DFT results

- ordered Sn0.75Si0.25C (P-43m, No. 215): MACE-MPA-0 (machine-learned potential) formation enthalpy 0.50 eV atom⁻¹
- Zr2Ir (I4/mcm): DFT-LDA (remark: doubtful: it includes the strain energy of another functional's geometry) formation enthalpy -0.67 eV atom⁻¹
- Sc4InAl3N8 (scandium indium aluminum nitride) (P2/m, No. 10): DFT (PBEsol) formation enthalpy -1.37 eV atom⁻¹
- 2H-GaS, 2D slab, 1 monolayer: r2SCAN+D3(BJ) formation enthalpy -0.79 eV atom⁻¹
- TaNbO5 (tantalum niobium oxide) (P2/m, No. 10): DFT (PBEsol) formation enthalpy -2.73 eV atom⁻¹
- SnPbSSe, 2D slab: WC (remark: doubtful: it includes the strain energy of another functional's geometry) formation enthalpy -0.41 eV atom⁻¹
- NbSTe (R3m, No. 160), 2D slab, 1 monolayer: optB86b-vdW (remark: doubtful: it includes the strain energy of another functional's geometry) formation enthalpy -0.72 eV atom⁻¹
- ordered AlTe0.5Se0.5 (P-6m2, No. 187): MACE-MPA-0+D3(BJ) (machine-learned potential) formation enthalpy -0.46 eV atom⁻¹
- GeBiSbSe4 (R3m, No. 160), 2D slab, 1 monolayer: rev-vdW-DF2 formation enthalpy -0.24 eV atom⁻¹
- GeSiO4 (P21/c): SevenNet-l3i5 (machine-learned potential) formation enthalpy -2.09 eV atom⁻¹
- TiNbN2 (titanium niobium nitride) (P-6m2, No. 187): rev-vdW-DF2 (remark: doubtful: it includes the strain energy of another functional's geometry) formation enthalpy -1.53 eV atom⁻¹
- In3GaN2As2 (Pm): DFT (PBE) formation enthalpy 0.09 eV atom⁻¹
- TaMo3Se8 (tantalum molybdenum selenide) (Cm, No. 8), 2D slab, 1 monolayer: DFT-LDA (remark: doubtful: it includes the strain energy of another functional's geometry) formation enthalpy -0.69 eV atom⁻¹
- AlIn4As3Sb2 (Cm, No. 8): LAK (remark: doubtful: it includes the strain energy of another functional's geometry) formation enthalpy -0.36 eV atom⁻¹
- CaV2O6 (calcium vanadium oxide) (C2/m, No. 12): DFT (PBE) formation enthalpy -2.64 eV atom⁻¹ [expt.: formation enthalpy -2329.3 kJ/mol (single crystal, 298 K)]
- Y3ScHfZrO10 (Cm): r2SCAN meta-GGA formation enthalpy -3.87 eV atom⁻¹
- ordered Mg0.8Zn0.2O (I4/m, No. 87): DFT (PBE) (remark: doubtful: it includes the strain energy of another functional's geometry) formation enthalpy -2.33 eV atom⁻¹
- Zr6FeTe2 (zirconium iron telluride) (P-62m, No. 189): DFT-LDA formation enthalpy -0.63 eV atom⁻¹
- GeSi2C2Sn (I-4m2): PET-MAD-S 1.6 (machine-learned potential) formation enthalpy 0.41 eV atom⁻¹
- Bi3SbS3Te3 (Pm, No. 6), 2D slab, 1 monolayer: PBE+D3 (remark: doubtful: it includes the strain energy of another functional's geometry) formation enthalpy -0.24 eV atom⁻¹
- In3GaSe2TeS (P31m, No. 157): r2SCAN+D4 (remark: doubtful: it includes the strain energy of another functional's geometry) formation enthalpy -0.60 eV atom⁻¹
- LiPSe2 (Cc, No. 9): DFT (PBE) formation enthalpy -0.52 eV atom⁻¹
- SrCaPbTiO6 (I-4): RPBE (remark: doubtful: it includes the strain energy of another functional's geometry) formation enthalpy -2.16 eV atom⁻¹
- SnGeSi6O16 (C2/m, No. 12): DFT (PBE) formation enthalpy -2.29 eV atom⁻¹